Q: What does r²SCAN give for BaAc2Ge2O8 (R-3m, rhombohedral)?
A: The ρ is 7.45 g/cc, the energy relative to competing phases is 13 meV per atom and the cohesive energy is 5.92 eV/atom.

Q: What does r²SCAN+rVV10 give for NaBa4TlBi4 (I222)?
A: The ρ is 6.63 g/cc, the energy relative to competing phases is 49 meV per atom and the cohesive energy is 3.17 eV/atom.

Task: estimate the r²SCAN result for Fe2OsSi (F-43m).
Answer: average volume per atom 12.2 A^3/atom

Q: What does r²SCAN give for BaSb2O4 (P21, monoclinic)?
A: The average volume per atom is 22.6 A^3/atom.